CaNi₄Al₈ (space group C2/m), neutral aluminum vacancy defect (10-fold site), supercell of 26 atoms by vdW-DF3-opt2 -> near-Fermi-level density of states (DOS, window half-width ≈ 0.4 eV) 0.429 states/eV per atom